Simulation summary

According to rev-vdW-DF2//r2SCAN+rVV10, Mo(CO)6 adsorbed on bare amorphous HfO2 (1.19 nm² cell) (remark: this method missed its lab check on desorption; one patch of a glass that a learned potential made) has a molecular adsorption energy (negative if bound) of -0.84 eV.
At the r2SCAN+rVV10 level, bis(cyclopentadienyl)dimethylhafnium adsorbed on a full inhibitor layer of aniline (bound by aniline → C6H6N* + ½ H2; 2.7 per nm²), less one molecule per cell, on bare W(110) surface (1.48 nm² periodic slab model) (remark: not checked against measurements) shows a molecular adsorption energy (negative if bound) of -1.09 eV.
At the rev-vdW-DF2//r2SCAN+rVV10 level, Mo(CO)6 adsorbed on a full inhibitor layer of trimethoxy(phenyl)silane (bound by SiPh(OMe)3 → SiC8H11O2* + CH3O*; 1.1 per nm²) on bare TiN(100) (1.78 nm² cell) (remark: not checked against measurements) shows a molecular adsorption energy (negative if bound) of -0.80 eV.
According to rev-vdW-DF2//r2SCAN+rVV10, bis(cyclopentadienyl)nickel adsorbed on a full inhibitor layer of (dimethylamino)trimethylsilane (bound by SiMe3(NMe2) + H* → SiC3H9* + C2H7N; 2.8 per nm²), less one molecule per cell, on amorphous SiO2 with 4.1 OH per nm² (1.45 nm² cell) (remark: not checked against measurements; one patch of a glass that a learned potential made; the slab has a lower form) has a molecular adsorption energy (negative if bound) of -0.63 eV.